Simulation summary

Task: estimate the PBEsol result for GaInNAs (space group P3m1).
Answer: V/N 19 Å³/atom